Simulation summary

- 4-atom Ni cluster on bare β-Mo2N(001), unreacted adsorbed state: DFT-PBEsol (remark: the same calculation in r2SCAN+rVV10 missed its lab check) energy of the heaped or upright form less the flat-lying form 1.59 eV
- a 3-atom In cluster on Ru(0001), with a full layer of H in fcc hollows, unreacted with the surface: RPBE (remark: the same calculation in r2SCAN+rVV10 missed its lab check) energy of the heaped or upright form less the flat-lying form 0.54 eV
- a 4-atom Au cluster on monolayer WSe2, unreacted with the surface: r2SCAN+rVV10 (remark: this method missed its lab check) energy of the heaped or upright form less the flat-lying form -0.88 eV
- 6-atom W cluster on θ-TaN(0001) with a full layer of NH in the sites of the next N, unreacted adsorbed state: DFT-PBEsol (remark: the same calculation in r2SCAN+rVV10 missed its lab check; a larger cell may hold a lower, longer shape; rests on an intact structure that is metastable against reacting with the surface; an idealized termination) energy of the heaped or upright form less the flat-lying form -5.63 eV
- Ti ad-cluster of 6 atoms on a freestanding MoS2 sheet one layer thick, lacking one in 16 of its top S atoms, unreacted adsorbed state: rev-vdW-DF2 (remark: the same calculation in r2SCAN+rVV10 missed its lab check; rests on an intact structure that is metastable against reacting with the surface; the flat form isn't level) energy of the heaped or upright form less the flat-lying form 0.17 eV
- Rh_2 on monolayer h-BN, unreacted adsorbed state: HSE06+D3(BJ)//r2SCAN+rVV10 (remark: the same calculation in r2SCAN+rVV10 missed its lab check) energy of the heaped or upright form less the flat-lying form 0.25 eV
- Pd_4/hydroxylated α-Al2O3(0001) with 15.3 μ-OH per nm², unreacted adsorbed state: rev-vdW-DF2 (remark: the same calculation in r2SCAN+rVV10 missed its lab check; may include a change of the surface itself; a much lower form may have been missed; the flat form may be barely stable, or a saddle) energy of the heaped or upright form less the flat-lying form -2.46 eV
- 6-atom Ti cluster on bare TiN(111), ending in Ti, unreacted adsorbed state: r2SCAN+rVV10 (remark: this method missed its lab check; a larger cell may hold a lower, longer shape; the slab's magnetism may be an artefact) energy of the heaped or upright form less the flat-lying form 1.11 eV
- Co ad-cluster of 5 atoms on Pt(111), unreacted adsorbed state: r2SCAN+rVV10 (remark: this method missed its lab check) energy of the heaped or upright form less the flat-lying form 0.89 eV
- a 4-atom Ni cluster on Si(111), with one CH3 on each top Si atom, unreacted with the surface: rev-vdW-DF2 (remark: the same calculation in r2SCAN+rVV10 missed its lab check; may include a change of the surface itself; an atom lies within the surface; the flat form isn't level) energy of the heaped or upright form less the flat-lying form 0.61 eV
- Ti_6 on α-cristobalite SiO2(101) with 4.9 F/nm², unreacted adsorbed state: r2SCAN+rVV10 (remark: this method missed its lab check; may include a change of the surface itself; an atom lies within the surface; rests on an intact structure that is metastable against reacting with the surface; the flat form isn't level) energy of the heaped or upright form less the flat-lying form -2.11 eV
- cluster of 5 Co atoms on the bare monoclinic HfO2(-111) surface, unreacted adsorbed state: rev-vdW-DF2 (remark: the same calculation in r2SCAN+rVV10 missed its lab check; the flat form isn't level) energy of the heaped or upright form less the flat-lying form 0.00 eV
- adsorbed silver cluster of 5 atoms on clean InP(110), unreacted adsorbed state: DFT-PBEsol (remark: the same calculation in r2SCAN+rVV10 missed its lab check; may include a change of the surface itself; rests on an intact structure that is metastable against reacting with the surface; the flat form isn't level) energy of the heaped or upright form less the flat-lying form 0.30 eV
- adsorbed titanium cluster of 6 atoms on clean MgO(100), unreacted adsorbed state: r2SCAN+rVV10 (remark: this method missed its lab check; the program warned about an electronic state) energy of the heaped or upright form less the flat-lying form -0.95 eV
- monolayer MoSe2 with an adsorbed Co_4 cluster, unreacted adsorbed state: DFT-PBEsol (remark: the same calculation in r2SCAN+rVV10 missed its lab check; rests on an intact structure that is metastable against reacting with the surface) energy of the heaped or upright form less the flat-lying form -1.50 eV
- Au ad-cluster of 5 atoms on Cu(100), unreacted adsorbed state: DFT-PBEsol (remark: the same calculation in r2SCAN+rVV10 missed its lab check; a larger cell may hold a lower, longer shape) energy of the heaped or upright form less the flat-lying form 0.99 eV
- 3-atom Ru cluster on bare β-Si3N4(0001), unreacted adsorbed state: DFT-PBEsol (remark: the same calculation in r2SCAN+rVV10 missed its lab check; an atom lies within the surface; the surface is metastable, as it has a lower form) energy of the heaped or upright form less the flat-lying form 1.52 eV